Simulation summary

Cs2MgCl4 (I4/mmm), (100) surface, 10.1 Å film / MVS / conduction band minimum below the vacuum level: 0.5 eV
CsScHgF6 (No. 149), neutral point defect Kr_i, periodic cell with 27 atoms / DFT-PBEsol / calculated max. energy gap near E_F: 3.461 eV / calculated electronic gap between occupied and empty levels: 3.461 eV
TaNb2As(100) surface (No. 82), thickness t = 10.3 Å / DFT-HSE06 (remark: doubtful: it includes the strain energy of another functional's geometry) / γ_surf: 2.3 J/m2
InAl2As3 (P1), neutral In vacancy (site 2 of 2), 24-atom cell, from the pure elements / DFT (LDA) (remark: doubtful: it includes the strain energy of another functional's geometry) / formation enthalpy: 3.3 eV
BaPdGe (P213) / MACE-MPA-0 (machine-learned potential) / mean atomic volume: 27 A^3/atom
IrRh2In3, (010) film, parent-cubic {110} orientation, thickness of about 13 Å, with replacement of the outermost indium by gallium / SG4 / N(E) within ~0.2 eV of E_F: 0.570 states/eV per atom
In5GeS4 (No. 87) / DFT-PBEsol / mean atomic volume: 22 A^3/atom
KBaSb(11-20) surface (No. 194), thickness t = 11.9 Å / DFT-HSE06 / conduction band minimum below the vacuum level: 2.2 eV
GeSi5(100) surface (No. 31), hydrogen-terminated film, 7.7 Å thick / DFT-HSE06 / conduction band minimum below the vacuum level: 3.2 eV
Ti3In3Al2 (P-62m), (10-10) surface, 12.8 Å film / HSE12s (remark: doubtful: it includes the strain energy of another functional's geometry) / γ_surf: 1.4 J/m2
NbMoSi (P-62m), (10-10) surface, 11.9 Å film / DFT-HSE06 / N(E) within ~0.2 eV of E_F: 0.400 states/eV per atom
ScInS3 (No. 36), sheet, 2 ML / DFT (LDA) / conduction band minimum below the vacuum level: 4.9 eV